- hydroxylated monoclinic HfO2(001), with 7.6 bridging OH per nm², C atom (in C11H24HfN3; bonded to 3 H and N; C-N 1.47 Å; one of 2 alike) of reacted HfCp(NMe2)3 (turned into C11H24HfN3 (with H from the slab, on Hf and O)), coverage 0.95 per nm²: HSE06 ΔSCF on r2SCAN+rVV10 geometries (remark: its lab check passed, but had no case like this; other products may be lower) core-level C 1s binding energy (from the vacuum level of the adsorbate-free surface, calibrated to one measured line) 290.44 eV
- chlorinated α-Al2O3(0001) surface with 5.1 nm⁻² terminal Cl and 5.1 nm⁻² bridging OH, C atom (in C2H5Zn; bonded to 2 H, C and Zn) of the adsorbed product of the step O-H* + ZnEt2 → O-ZnEt* + C2H6, coverage = 0.73/nm2: HSE06 ΔSCF on r2SCAN+rVV10 geometries (remark: its lab check passed, but had no case like this; the product may have lower forms) core-level C 1s binding energy (from the vacuum level of the adsorbate-free surface, calibrated to one measured line) 289.57 eV
- bare anatase TiO2(101), C atom (bonded to 3 H and C) of intact adsorbed acetic acid, coverage 0.86 per nm²: PBEsol ΔSCF on r2SCAN+rVV10 geometries core-level C 1s binding energy (from the vacuum level of the adsorbate-free surface, calibrated to one measured line) 291.07 eV
- adsorbate-free Ge(100) with buckled Ge-Ge dimers in a p(2×2) arrangement, C atom (bonded to H, 2 C and Ru; C-C 1.42 to 1.44 Å, C-Ru 2.20 Å; one of 4 alike) of intact adsorbed Ru(EtCp)2, coverage = 0.78/nm2: r2SCAN ΔSCF on r2SCAN+rVV10 geometries (remark: its lab check passed, but had no case like this; partly dissociated, with a bond stretched by over 18%) core-level C 1s binding energy (from the vacuum level of the adsorbate-free surface, calibrated to one measured line) 289.92 eV
- am-SiO2 with a surface concentration of 4.1 Si-CH3 moieties per nm², surface C atom (bonded to 2 H, and to N of the adsorbate; 0.9 Å above the adsorbate-free surface's top heavy atom) beside reacted atomic N (turned into CH3N (with CH3 from the slab, on Si)), coverage = 0.69/nm2: r2SCAN ΔSCF on r2SCAN+rVV10 geometries (remark: its lab check passed, but had no case like this; one small patch, and a learned potential made the glass; other products may be lower; about the mean of a spin-split line) core-level C 1s binding energy (from the vacuum level of the adsorbate-free surface, calibrated to one measured line) 290.20 eV